Simulation summary

We ran r²SCAN on N diffusing along a symmetric Σ5 (310)[001] tilt boundary in BCC molybdenum (remark: this method missed its lab check) and found that its ΔE_sub of N relative to the most stable N state there is 2.05 eV and its energy difference between interstitial N and the most stable state of N there is 0.00 eV.